Calculated properties

According to r2SCAN+rVV10 with HSE06 band edges, the Cs2PtCl6(111)/BaGeF6(11-20) interface has a valence-band offset (Cs$_2$PtCl$_6$ minus BaGeF$_6$) of 3.01 eV and a conduction-band offset (Cs$_2$PtCl$_6$ minus BaGeF$_6$) of -2.39 eV.
According to r²SCAN, the crystalline VWC$_2$/amorphous HfO$_2$ interface, with 7 O/nm² at the interface (remark: a learned potential made the glass; this method failed its lab check) has a Φ$_m$,eff of 4.678 eV.
According to a dielectric-dependent hybrid with spin–orbit coupling, the La$_{0.5}$Y$_{0.5}$Ga$_{0.5}$Lu$_{0.5}$O$_3$/LaAl$_{0.5}$Sc$_{0.5}$O$_3$ heterojunction, strained to Ca$_{0.5}$Pb$_{0.5}$Sn$_{0.5}$Ti$_{0.5}$O$_3$ (001) (remark: this method failed a lab check: barrier for electrons) has a conduction-band offset (LaAl$_{0.5}$Sc$_{0.5}$O$_3$ minus La$_{0.5}$Y$_{0.5}$Ga$_{0.5}$Lu$_{0.5}$O$_3$) of -0.515 eV.
At the r2SCAN+rVV10 level, NdS(100) on top of TaC(100) shows a work of separation of 1.07 J/m2, a shortest distance across the interface of 2.68 Å and a V$_{CPD}$ of -1.32 eV.
At the r²SCAN level, the crystalline NbC/amorphous ZrO$_2$ interface (remark: a learned potential made the glass) shows a vacuum work function of the separated metal slab of 3.621 eV and a work of separation W$_{sep}$ without relaxation of 1.992 J/m2.
According to r2SCAN+rVV10 with HSE06 band edges, Si$_3$Ge(112) [diamond structure (110)]/AlGaAs$_2$(100) [zincblende (110)], fit 2 (remark: not checked against measurements) has a valence-band offset (Si$_3$Ge minus AlGaAs$_2$) of 0.40 eV and a conduction-band offset (Si$_3$Ge minus AlGaAs$_2$) of -0.53 eV.
At the r2SCAN+rVV10 level, AgScO$_2$(0001) on top of LaRhO$_3$(110) shows a work of separation of 2.09 J/m2, a shortest distance across the interface of 2.14 Å and an interface dipole (ID) of -1.62 eV.
At the r2SCAN+rVV10 with HSE06 band edges level, GaP(100)/ZnSiAs$_2$(100), fit 2 (remark: not checked against measurements) shows a valence-band offset (GaP minus ZnSiAs$_2$) of -0.38 eV and a conduction-band offset (GaP minus ZnSiAs$_2$) of 0.14 eV.